Formula & Space group & Case & Functional & Remark & Formation energy [eV/atom] \\
\hline
Ca1 O3 Sr2 & Fddd & - & BLYP & doubtful: it includes the strain energy of another functional's geometry & -3.2 \\
Hf1 Pt1 S12 Zr4 & C2/m & - & rev-vdW-DF2 & - & -1.5 \\
ordered Ca$_4$Mg$_{0.5}$Zn$_{2.5}$ & Amm2 & - & PBEsol & - & -0.1 \\
Ba1 In2 Y1 & P4/mmm & - & r2SCAN & - & -0.6 \\
N1 Ti1 Zr5 & Cm & - & PBEsol & - & -0.6 \\
ordered CsRb$_{0.5}$KLi$_{0.5}$Bi & R3m & - & HSE06 & - & -0.5 \\
Cd6 S1 Se5 & P31m & - & r2SCAN & - & -0.8 \\
O3 Sn2 Zn1 & Pmmn & 2D sheet, 1L nanosheet & optB86b-vdW & doubtful: it includes the strain energy of another functional's geometry & -1.3 \\
Ba1 C2 Mn2 & I4/mmm & - & LDA & doubtful: it includes the strain energy of another functional's geometry & -0.2 \\
Cu1 Sc6 Se1 Te1 & P$\bar{6}$ & - & PBEsol & - & -0.7 \\
La2PtSn2 & C2/m & - & rev-vdW-DF2 & doubtful: it includes the strain energy of another functional's geometry & -0.9 \\
BeZnS2 & Pna21 & - & LDA & doubtful: it includes the strain energy of another functional's geometry & -1.0 \\
Co1 Ir7 Ru4 & C2 & - & r2SCAN+rVV10 & doubtful: it includes the strain energy of another functional's geometry & 0.0 \\
B2 Mn2 Y1 & I4/mmm & - & PBEsol & - & -0.4 \\
Hf2 N3 Zr2 & C2/m & - & rev-vdW-DF2 & doubtful: it includes the strain energy of another functional's geometry & -1.8 \\
O2 Zr3 & R$\bar{3}$c & - & PBEsol & - & -2.3 \\
Co3 Fe8 Mn1 Ni4 & P4mm & - & AM05 & doubtful: it includes the strain energy of another functional's geometry & 0.0 \\
Co4Pd3Ni3 & P3m1 & - & HSE06 & - & -0.1 \\
Au1 Ga1 Zr1 & F$\bar{4}$3m & - & PET-OMat-S (machine-learned potential) & - & -0.6 \\
La1 P2 Y1 & R$\bar{3}$m & - & r2SCAN+SOC & doubtful: it includes the strain energy of another functional's geometry & -1.8 \\
ordered FeSbSe$_{0.5}$S$_{0.5}$ & P$\bar{1}$ & - & HSE06 & - & 0.0 \\
ordered Zr$_5$Mo$_{0.5}$W$_{0.5}$ & P$\bar{1}$ & - & PBEsol & - & 0.0 \\
Au5 Sr1 Zn1 & I$\bar{4}$m2 & - & r2SCAN & - & -0.5 \\
Ag3 Cd2 Cu1 Si2 Te8 & C2 & - & r2SCAN & - & -0.2 \\
Ag1 Pd3 Ti2 & P4/mmm & - & HSE06 & doubtful: it includes the strain energy of another functional's geometry & -0.5 \\
Ag1 Au2 Ga2 Sc1 & P$\bar{3}$m1 & - & PBEsol & - & -0.5 \\
Pt3S2Te2Se2 & - & sheet & SCAN & doubtful: it includes the strain energy of another functional's geometry & -0.5 \\
Al1 Co1 Cu4 Pt1 & Pm & - & MACE-MPA-0 (machine-learned potential) & - & -0.1 \\
Au2 Ga1 Mn1 & Fm$\bar{3}$m & - & HSE06 & doubtful: it includes the strain energy of another functional's geometry & -0.3 \\
Hf$_2$TlC MAX phase & - & - & MS-PBEl & doubtful: it includes the strain energy of another functional's geometry & -0.7 \\
Ag1 In8 & I4/mmm & - & PBEsol & - & 0.0 \\
ordered K$_{0.5}$Na$_{0.5}$TlO & Cm & - & SOGGA & doubtful: it includes the strain energy of another functional's geometry & -0.9 \\